First-principles data

Ca4SnBi4 (P212121) was studied in r²SCAN, where its computed electronic band gap equals 0.58 eV.

Within r²SCAN, ZnMg3O4 (Pm-3m) is found to have a net magnetic moment μ of 0.00 μB per atom.

Within r²SCAN, Mn3Au (Fm-3m) is found to have a mass per unit volume of 9.53 g/cm3, a cohesive energy of 3.44 eV atom⁻¹ and a density of states at the Fermi level of 0.572 per eV per atom.

Tm2CeO4 (I4/mmm) was studied in r2SCAN+U, where its ΔH_f equals -3.62 eV atom⁻¹.

RbTiCdAs2 (Cccm) was studied in r²SCAN, where its volume per atom equals 27.9 Å^3/atom.

A (10-13) slab of Ga4Se3S (P3m1) was studied in r2SCAN+rVV10 (remark: may be polar), where its γ_surf equals 0.78 J/m2.

RuCu3O5 (P21/c) was studied in r²SCAN, where its ΔH_f equals -0.81 eV atom⁻¹.

Within r2SCAN+rVV10, Hg2AuRh3Y2 (Pm) is found to have a bulk modulus B of 136 GPa.

RbNaLaTaO5 (P4/nmm) was studied in r2SCANh, where its computed electronic band gap equals 5.00 eV.

Within r²SCAN, a (111) slab of ZnPd2Ni (P4/mmm) is found to have a work function Φ of 4.58 eV.

Within r2SCAN+U, In2FeMnO6 (R3m) (remark: the magnetic order is undecided) is found to have a maximum local magnetic moment of 3.90 μB, a saturation magnetisation μ_0M_s of 0.03 T and an energy of the lowest non-ferromagnetic order relative to the ferromagnetic state of -92 meV per magnetic atom.

Within r²SCAN, Zn2GeO3 (Pna21) is found to have a ΔH_f of -1.51 eV atom⁻¹.

RhFeO3 (R-3) was studied in r2SCAN+U, where its mass per unit volume equals 6.57 g/cm3 and its ΔE vs. competing phases equals 45 meV atom⁻¹.

Within r²SCAN, Cr2NbP2 (P-3) is found to have a volume per atom of 16.6 Å^3/atom.

Within r²SCAN, Al3CoPa2 (P63/mmc) (ISPIN = 1) is found to have a ΔH_f of -0.32 eV atom⁻¹.

Within r²SCAN, GaCr2Ge (Cmmm) is found to have a mass per unit volume of 6.24 g/cm3, a ΔE vs. competing phases of 66 meV atom⁻¹, a cohesive energy of 3.43 eV atom⁻¹ and a density of states at the Fermi level of 0.29 per eV per atom.